compound, space group, system, functional, remark, result
O7Pb3Sn2, Cmcm, -, MACE-MPA-0 (machine-learned potential), -, E_form -1.46 eV/atom
HgMn5Te6, P3m1, -, PBE, -, net magnetic moment μ 2.08 μB/atom
GaIn2P2Sb, P3m1, -, HSE06, "doubtful: the step to a band edge, which was taken from another method's bands, may not hold here", theoretical electronic band gap 0.00 eV
GeHfO8W2, P4/mmm, -, PBEsol, -, E_form -2.09 eV/atom
MoTe4W, Pm, -3% biaxial strain in the (001) plane, PBE, -, average DOS within approximately ±0.4 eV of the Fermi level 0.308 states/eV per atom
PdPt2, P-3m1, -, PBE, -, volume per atom 15.5 A^3/atom
AlInSb2, Cm, -, PBEsol, -, unit cell dimension a 22.14 Å; lattice parameter b 4.087 Å; lattice constant c 7.078 Å; mass density 6.320 g cm⁻³; mean nearest-neighbour (NN) spacing 2.880 Å; lattice parameter β (conventional cell) 108.5 deg
BiCdK, P4/nmm, on the lattice of KMgBi, LDA, -, lowest zone-centre optic mode frequency (negative when imaginary) 23.96 1/cm
AlGaN2, R3m, +1% biaxial strain in the (0001) plane, PBE, -, volume per atom 11.4 A^3/atom
K2YAgBr6, Fm-3m, -, MACE-MPA-0 (machine-learned potential), -, E_form -1.65 eV/atom
SSeZn2, P3m1, at 2 GPa, r²SCAN+D3(BJ), -, volume per atom 20.3 A^3/atom
Bi2Ga2InSb, P3m1, -, AM05, doubtful: it includes the strain energy of another functional's geometry, E_form -0.01 eV/atom